zinc-blende ZnS, migration of the helium interstitial, path: the lowest for long-range travel, charge 0
functional: DFT (r2SCAN)
remark: not checked against measurements
energy barrier to migration with the cell volume changed hydrostatically by -1.5%: 0.729 eV
energy barrier to migration with the cell volume changed hydrostatically by +1.5%: 0.692 eV
diffusion barrier with -2% equibiaxial strain applied in the (001) plane (most favourable orientation): 0.722 eV
diffusion barrier with +2% equibiaxial strain applied in the (001) plane (most favourable orientation): 0.683 eV
lowest migration barrier over all orientations with uniaxial stress along [110] giving -1% strain: 0.699 eV
lowest migration barrier over all orientations with uniaxial stress along [110] giving +1% strain: 0.689 eV

wurtzite beryllium oxide, migration of the chromium interstitial, path: the lowest for long-range travel within one plane, charge +3
functional: DFT (r2SCAN)
remark: a rival form or path lies close; the supercell may bias an open shell's anisotropy; not checked against measurements
energy barrier to migration with the cell volume changed hydrostatically by -1.5%: 2.116 eV
energy barrier to migration with the cell volume changed hydrostatically by +1.5%: 2.142 eV
hopping barrier for (001) biaxial strain of -2%: 2.053 eV
hopping barrier for (001) biaxial strain of +2%: 2.151 eV
lowest migration barrier over all orientations with uniaxial stress along [100] giving -1% strain: 2.095 eV
lowest migration barrier over all orientations with uniaxial stress along [100] giving +1% strain: 2.100 eV

3C-gallium phosphide, migration of the germanium interstitial, path: the lowest for long-range travel, charge +2
functional: DFT (r2SCAN)
remark: a rival form or path lies close; not checked against measurements
energy barrier to migration with the cell volume changed hydrostatically by -1.5%: 1.309 eV
energy barrier to migration with the cell volume changed hydrostatically by +1.5%: 1.246 eV
diffusion barrier with -2% equibiaxial strain applied in the (001) plane (most favourable orientation): 1.284 eV
lowest migration barrier over all orientations with uniaxial stress along [110] giving -1% strain: 1.238 eV
lowest migration barrier over all orientations with uniaxial stress along [110] giving +1% strain: 1.201 eV

bixbyite scandium oxide, migration of the sulfur interstitial, path: the lowest for long-range travel, charge +2
functional: DFT (r2SCAN)
remark: a rival form or path lies close; not checked against measurements
energy barrier to migration with the cell volume changed hydrostatically by -1.5%: 1.215 eV
energy barrier to migration with the cell volume changed hydrostatically by +1.5%: 1.259 eV
diffusion barrier with -2% equibiaxial strain applied in the (001) plane (most favourable orientation): 0.709 eV
diffusion barrier with +2% equibiaxial strain applied in the (001) plane (most favourable orientation): 0.973 eV
lowest migration barrier over all orientations with uniaxial stress along [110] giving -1% strain: 1.155 eV
lowest migration barrier over all orientations with uniaxial stress along [110] giving +1% strain: 1.201 eV

α-titanium, vacancy-assisted diffusion of substitutional nickel on titanium sites, path: the lowest for long-range travel within one plane
functional: DFT-PBEsol
remark: a rival form or path lies close; this method missed its lab check
energy barrier to migration with the cell volume changed hydrostatically by -1.5%: 0.840 eV
energy barrier to migration with the cell volume changed hydrostatically by +1.5%: 0.776 eV
hopping barrier for (001) biaxial strain of -2%: 0.883 eV
hopping barrier for (001) biaxial strain of +2%: 0.722 eV
lowest migration barrier over all orientations with uniaxial stress along [100] giving -1% strain: 0.820 eV
lowest migration barrier over all orientations with uniaxial stress along [100] giving +1% strain: 0.830 eV